First-principles data

Crystal	Case	Functional	Remark	Result
transition state in the aqueous oxidation of the Si-B bond of SiH2(OH)-BH3⁻ (a cluster model of boron-doped silicon) by H2O2	3 further explicit waters, etchant at 1 mol/L, one-step oxidation; at this point: Si-O forms, B-O forms, Si-B breaks, O-O breaks and H transfer	ωB97M-V/SMD//B3LYP-D4	probably too high, as this functional overestimates saddles with a long O-O bond	Si-B Wiberg bond order (bond to the leaving group) 0.80; intrinsic atomic orbital charge on the central Si 1.00 e; intrinsic atomic orbital charge on the leaving B -0.63 e; Si-O Wiberg bond order (forming bond) 0.24
second transition state in the aqueous cleavage of the Si-B bond of SiH2(OH)-BH3⁻ (a cluster model of boron-doped silicon) by water	3 further explicit waters, in pure water, direct path with no adduct; at this point: Si-O forms and Si-B breaks	ωB97M-V/SMD//B3LYP-D4	-	Si-B Wiberg bond order (bond to the leaving group) 0.19; intrinsic atomic orbital charge on the central Si 1.24 e; intrinsic atomic orbital charge on the leaving B -0.35 e; Si-O Wiberg bond order (forming bond) 0.15
second transition state in the aqueous cleavage of the Si-B bond of SiH2(OH)-BH3⁻ (a cluster model of boron-doped silicon) by OH⁻	3 further explicit waters, etchant at 1 mol/L, direct path with no adduct; at this point: Si-O forms, Si-B breaks and H transfer	ωB97M-V/SMD//B3LYP-D4	continuum solvation is poor at so high a charge	Si-B Wiberg bond order (bond to the leaving group) 0.20; intrinsic atomic orbital charge on the central Si 1.24 e; intrinsic atomic orbital charge on the leaving B -0.34 e; Si-O Wiberg bond order (forming bond) 0.10
the first transition state in the aqueous cleavage of the Si-B bond of SiH2(OH)-BH3⁻ (a cluster model of boron-doped silicon) by water	3 further explicit waters, in pure water, direct path with no adduct; at this point: H transfer	ωB97M-V/SMD//B3LYP-D4	-	Si-B Wiberg bond order (bond to the leaving group) 0.97; intrinsic atomic orbital charge on the central Si 0.95 e; intrinsic atomic orbital charge on the leaving B -0.60 e